First-principles data

At the GGA-PBE level, a sheet of LiBiCl4 (-1.5% biaxial strain in its plane) shows an electron affinity χ of 4.57 eV.